{"formula": "amorphous In-Ga-Zn oxide (In:Ga:Zn = 3:2:1)", "case": "Ga atom (bonded to 4 O at 1.81 to 1.99 Å), defect-free, quenched sample 2", "xc": "HSE06 on r2SCAN geometries", "remark": "such values missed their lab check; a learned potential made the glass", "NQCC C_Q for Ga-71 [MHz]": 29.3}
{"formula": "clean Ru(0001)", "case": "methoxo(methyl)bis(methylcyclopentadienyl)hafnium adsorbed on a full inhibitor layer of (dimethylamino)trimethylsilane (bound by SiMe3(NMe2) → SiC5H14N* + ½ H2; 1.9 per nm²), less one molecule per cell,, 1.57 nm² surface unit cell", "xc": "transition-state theory on rev-vdW-DF2//r2SCAN+rVV10", "remark": "not checked against measurements; with estimated vibrations", "Arrhenius E_des for intact molecular desorption at 250 °C [eV]": 1.21, "log10(k_des/s⁻¹) for molecular desorption at 150 °C": 6.9, "log10(k_des/s⁻¹) for molecular desorption at 250 °C": 9.7, "log10(k_des/s⁻¹) for molecular desorption at 350 °C": 11.6}
{"formula": "amorphous In-Ga-Zn oxide (In:Ga:Zn = 2:2:1)", "case": "O atom (bonded to 3 Ga at 1.87 to 1.98 Å), defect-free, quenched sample 2", "xc": "HSE06 on r2SCAN geometries", "remark": "such values missed their lab check; a learned potential made the glass", "¹⁷O quadrupole coupling constant (C_Q) [MHz]": 6.33}
{"formula": "gaseous TaOI2⁻", "case": "triplet, anion of: diiodooxotantalum", "xc": "ωB97X-D3(BJ)", "remark": "a ground state's spin is unsure", "energy of zero-point vibrations [eV]": 0.099}
{"formula": "S substituting for Al at the Σ5 (210)[001] symmetric tilt grain boundary in CsCl-type NiAl", "case": "substituting on the most compressed Al site, one solute atom per 0.73 nm²", "xc": "DFT (r2SCAN)", "remark": "not checked against measurements", "solute segregation energy, referenced to a substitutional site in bulk NiAl (negative values favour segregation) [eV]": -0.46}
{"formula": "clean Si(001)-2×1, strained by +1.5% in its plane", "case": "reaction In (adatom) + Si (top layer) → In (top layer) + Si (adatom) (incorporation of an adatom), 2.44 nm² cell", "xc": "r2SCAN+rVV10", "remark": "not checked against measurements; includes a change in the dimers' buckling and spins", "E_inc (negative = favorable) [eV]": 0.29}
{"formula": "one H atom on free-standing monolayer 1H-WS2 with one S vacancy in the upper face", "case": "at the transition state for passing through", "xc": "rev-vdW-DF2 on r2SCAN+rVV10 geometries", "total magnetization [μ_B]": 1}
{"formula": "(111) surface of rhodium carrying 9.1 F per nm² on the terrace", "case": "etch step *RhF + *F → RhF2(g) (the Rh is an adatom, and takes F from the terrace), surface unit cell of 0.99 nm²", "xc": "r2SCAN+rVV10", "remark": "not checked against measurements; another form of the site takes a further ligand with no barrier; r2SCAN+rVV10's magnetism here may be an artefact", "barrier height [eV]": 0.03, "transition-state energy relative to the adsorbed products [eV]": 1.11}
{"formula": "one N atom replacing one O atom in amorphous In-Ga oxide (In:Ga atomic ratio 3:1)", "case": "site: O, original bonds: O–Ga 1.81 Å, O–Ga 1.99 Å, O–In 2.10 Å", "xc": "DFT (r2SCAN)", "remark": "a learned potential made the glass; not checked against measurements, and a related check on crystals missed; a single hole may be bound too weakly; one site in one model; includes a lasting rearrangement of the glass", "effective electron correlation energy (U) [eV]": -0.43}
{"formula": "the gas-phase dissociation SiHCl2I → SiCl2I + H", "xc": "PBE0-D3(BJ)//ωB97X-D3(BJ)", "remark": "not checked against measurements", "bond strength (BDE, 0 K) [eV]": 3.55}
{"formula": "amorphous SiO2 surface bearing 4.1 OH groups per nm²", "case": "reaction [C4H10O3P]* + Ru(PhEt)(Et-chd) → [C4H10O3P]Ru(PhEt)* + Et-chd (Ru(PhEt)(Et-chd) = (1-ethyl-1,4-cyclohexadiene)(ethylbenzene)ruthenium) at a full inhibitor layer of butylphosphonic acid (bound by BuPO3H2 + OH* → PC4H10O3* + H2O; 3.4 per nm²), less one molecule per cell,, 1.45 nm² surface unit cell", "xc": "rev-vdW-DF2//r2SCAN+rVV10", "remark": "not checked against measurements; from a constrained structure, not a true saddle; one patch of a glass that a learned potential made; the constraint may raise the top; the products lie above the transition state; the slab has a lower form", "transition-state level, with the zero of energy at the separated reactants [eV]": 1.71}
{"formula": "sublimation Ir2(C3H3N2)2(CO)4(s) → Ir2(C3H3N2)2(CO)4(g) (C3H3N2 has SMILES c1cn[n-]c1)", "case": "molecular crystal, space group Pnma, 4 formula units per primitive cell, hypothetical packing copied from the Rh analogue", "xc": "r2SCAN-D4//rev-vdW-DF2", "remark": "the same calculation in rev-vdW-DF2 missed its lab check on differences between like compounds", "electronic sublimation energy (no vibrational corrections) [kJ mol⁻¹]": 116.2, "enthalpy of sublimation at 298 K, estimated as the static sublimation energy minus 2RT [kJ mol⁻¹]": 111.2, "D4 dispersion contribution to the static sublimation energy [kJ mol⁻¹]": 74.0}
{"formula": "gas-phase ion-pair formation e⁻ + YH(vinyl)2 → Y(vinyl)2⁺ + H⁻ + e⁻", "xc": "ωB97M-V//ωB97X-D3(BJ)", "remark": "not checked against measurements", "0 K thermochemical threshold energy [eV]": 7.70}
{"formula": "loss of one F atom from adsorbed IrF6 to the Ir(111) surface, leaving IrF5* and F*, at a NH precoverage of 3.9 per nm²", "case": "1.03 nm² surface supercell", "xc": "r2SCAN+rVV10//rev-vdW-DF2", "remark": "the same calculation in rev-vdW-DF2 missed its lab check on clean surfaces' barriers; the layer has a lower arrangement that the search missed; the barrier may be far too high, as the path may not begin at the reactant's lowest pose; the search may have missed a lower arrangement of the layer", "forward activation barrier from the adsorbed reactant [eV]": 0.43, "transition-state energy relative to the gas-phase reactant [eV]": -3.18, "ETS(covered) − ETS(clean), both relative to the gas phase [eV]": -0.42}
{"formula": "Al_Hf in the TiN(001)/m-HfO2(010)/TiN(001) stack with 3.7 excess O per nm²", "case": "in m-HfO2, 10.8 Å from the outermost atomic plane of the electrode at interface 2, coordinated by 7 O, 9.4×10¹³ cm⁻²", "xc": "hybrid DFT (HSE06)", "remark": "one site in one model; a hybrid's energy for a metal is a doubtful reference; not checked against measurements", "ΔHf at the electrode Fermi level vs. fcc Al and hcp Hf [eV]": 2.55}
{"formula": "low-density a-InGaZnO4 model with ρ = 5.53 g·cm⁻³", "case": "Zn atom (bonded to 3 O; to 4 O without the defect; 2.45 Å from the defect) at an O vacancy (charge 0; the missing O was bonded to 2 Ga and 3 Zn; nearest metals Zn at 1.7 Å, Ga at 1.7 Å, Ga at 2.3 Å, Zn at 2.4 Å and Zn at 2.5 Å)", "xc": "DFT (r2SCAN)", "remark": "not checked against measurements; a learned potential made the glass; with the core hole its sign may differ", "ΔEB(Zn 1s, initial state) with respect to the pristine-film Zn average [eV]": 1.23, "initial-state zinc 1s core-electron binding energy minus that of the same atom without the defect [eV]": 0.96}
{"formula": "one Cu atom on free-standing monolayer 1T-TiS2 with two S vacancies, one in each face and as close as they can be", "xc": "rev-vdW-DF2 on r2SCAN+rVV10 geometries", "remark": "not checked against measurements; the empty opening is metastable; assumes that the spin changes freely", "through-sheet diffusion barrier from the deepest site [eV]": 0.90}
{"formula": "gaseous (CH3)3CCCHC(O)C(CH3)3", "xc": "ωB97M-V//ωB97X-D3(BJ)", "remark": "not checked against measurements", "IE_ad [eV]": 6.85}
{"formula": "clean Cu(111)", "case": "Cl atom (bonded to Sb) of intact adsorbed SbCl3, adsorbed at a surface density of 1.14 × 10¹⁴ per cm²", "xc": "r2SCAN on r2SCAN+rVV10 geometries", "remark": "at best metastable, as a reacted form is lower", "ground-state QTAIM charge of Cl [e]": -0.52}
{"formula": "c-BN", "case": "Ni at an interstitial site (Ni_i), zero net charge", "xc": "HSE06 (partly with r2SCAN force constants) + T-matrix and Boltzmann transport", "remark": "the same calculation in r2SCAN missed its lab check", "defect density required to reduce the lattice thermal conductivity by 10% at 300 K [cm^-3]": 1.8e+18, "defect density required to reduce the lattice thermal conductivity by 50% at 300 K [cm^-3]": 2.7e+19}
{"formula": "gaseous WO2H", "case": "name: hydridodioxotungsten", "xc": "ωB97X-D3(BJ)", "harmonic normal-mode frequency no. 1 of 6 counted from the lowest [1/cm]": 331, "harmonic normal-mode frequency no. 2 of 6 counted from the lowest [1/cm]": 464, "harmonic normal-mode frequency no. 3 of 6 counted from the lowest [1/cm]": 677, "harmonic normal-mode frequency no. 4 of 6 counted from the lowest [1/cm]": 1028, "harmonic normal-mode frequency no. 5 of 6 counted from the lowest [1/cm]": 1083, "harmonic normal-mode frequency no. 6 of 6 counted from the lowest [1/cm]": 1998}
{"formula": "SiHCl3 on Si0.5Ge0.5(100)-(2×1):Cl, one Cl on every dimer atom", "case": "molecular adsorption, coverage 0.82 nm⁻²", "xc": "ωB97M-V//r2SCAN+rVV10", "remark": "not checked against measurements; one random arrangement of the alloy", "E_slab+ads − E_slab − E_ads,free [eV]": -0.32}
{"formula": "the reaction CH2CCH* + O* → CHCCH* + OH* on W(110)", "xc": "harmonic transition-state theory on r2SCAN+rVV10//rev-vdW-DF2", "remark": "the same calculation in rev-vdW-DF2 missed its lab check on barriers", "log10 of the forward rate constant in site⁻¹ s⁻¹ at 200 °C and unit coverages": -6.2, "log10 of the forward rate constant in site⁻¹ s⁻¹ at 300 °C and unit coverages": -2.8, "log10 of the forward rate constant in site⁻¹ s⁻¹ at 400 °C and unit coverages": -0.4, "300 °C reverse rate constant per site at unit coverages, log10(k/s⁻¹)": 5.8}
{"formula": "SiCl4 adsorbate on a bare α-Al2O3(0001) slab", "case": "molecular adsorption, coverage 0.73 nm⁻²", "xc": "r2SCAN+rVV10", "remark": "not checked against measurements; at best metastable, as a reacted form is lower in r2SCAN+rVV10", "E_slab+ads − E_slab − E_ads,free [eV]": -0.71}
{"formula": "zinc-blende GaP", "sg": "F-43m", "case": "interstitial Ga (Ga_i), charge +2, spin 1/2, about Td symmetry, nucleus: P with 4 Ga at 2.35 to 2.36 Å, 9.74 Å from the atom with the most spin, mean of 12 alike", "xc": "DD-PBE0 on HSE06 geometries", "local spin population from Voronoi analysis [electrons]": 0.003}
{"formula": "amorphous Ga-Zn-O with Ga:Zn = 5:1", "case": "O atom (bonded to 3 Ga; 3.83 Å from the defect) at an O vacancy (charge +2; the missing O was bonded to 2 Ga and 1 Zn; nearest metals Ga at 2.0 Å, Zn at 2.4 Å, Ga at 2.9 Å, Ga at 3.0 Å and Ga at 3.1 Å)", "xc": "DFT (r2SCAN)", "remark": "not checked against measurements; a learned potential made the glass; includes a lasting rearrangement of the glass; without the cell's charged background, about 0.2 eV higher per unit of positive charge; with the core hole its sign may differ", "ΔEB(O 1s, initial state) with respect to the pristine-film O average [eV]": 0.92, "initial-state oxygen 1s core-electron binding energy minus that of the same atom without the defect [eV]": 0.35}
{"formula": "H-terminated Si(100)-(2×1) (one H per dimer atom)", "case": "band of the bend of CH bonded to two C and Ru (mixed with the skeletal bend at CH bonded to two C and Ru; the 6th highest in wavenumber of 6 such; 5 modes per cell) at the reacting site after the step Si-H* + RuCp2 → Si-Ru(C5H5)* + CpH, 1.2 nm² supercell", "xc": "DFT-PBEsol", "remark": "not checked against measurements; the product may have lower forms; rough, from few k-points", "IR band intensity per simulation cell (sum over both field directions parallel to the surface) [km/mol]": 41}
{"formula": "polar orthorhombic Hf0.5Zr0.5O2(001) thin film (space group Pca2_1) with silicon-terminated CoSi2(001) top and bottom electrodes shorted together", "case": "6 cation planes across the film, ordered alloy configuration, misfit taken up by straining the fluorite-type CoSi2, abrupt single-domain approximation, P measured from cubic fluorite", "xc": "PBEsol on r2SCAN+rVV10 geometries", "remark": "not checked against measurements; the electrode is strained by up to 5.1%; the film is so thin that its interfaces distort its middle", "normal component of the electric field within the film (negative if directed against the polarisation) [MV/cm]": -0.5}
{"formula": "hydroxylated monoclinic HfO2(-111), with 2.3 terminal OH and 2.3 bridging OH per nm²", "case": "O atom (in C3H5O2; bonded to C, and to Hf of the surface; one of 2 alike) of reacted EtCOOH (split into C3H5O2 (on Hf) and H (on O)), coverage 0.76 per nm²", "xc": "r2SCAN+rVV10", "remark": "other products may be lower", "O–C bond length [Å]": 1.26, "oxygen–hafnium bond distance to the surface [Å]": 2.20, "vertical distance above the highest heavy atom of the adsorbate-free surface [Å]": 0.3}
{"formula": "the gas-phase reaction ZnHCl → Zn + HCl", "xc": "ωB97M(2)//PBE0-D3(BJ)", "remark": "not checked against measurements; the program warned about an electronic state", "single-step barrier height in enthalpy at 298 K [kJ mol⁻¹]": 298.0}
{"formula": "clean C54 TiSi2(001) surface", "case": "surface Si atom (bonded to 2 Si and 4 Ti, and to B of the adsorbate; 0.1 Å above the adsorbate-free surface's top heavy atom) beside reacted B2H6 (rearranged), adsorbed at a surface density of 0.64 × 10¹⁴ per cm²", "xc": "PBEsol ΔSCF on r2SCAN+rVV10 geometries", "remark": "its lab check passed, but had no case like this; the thin slab distorts; the surface is metastable, as it has a lower form; other products may be lower", "Si 2p3/2 binding energy (referenced to the Fermi level, calibrated to one measured line) [eV]": 99.19, "Si 2p3/2 binding energy shift relative to the substrate peak [eV]": 0.03}
{"formula": "solute Ag at a Σ = 3 (110) twist boundary in BCC Mo", "case": "most favorable segregation site, 1 solute per 0.84 nm²", "xc": "DFT (r2SCAN)", "d_min(Ag-Mo) at the Ag solute [Å]": 2.71, "net Bader charge of the Ag solute [e]": -0.63, "atomic volume of the Ag solute (Voronoi) [Å³]": 16.4}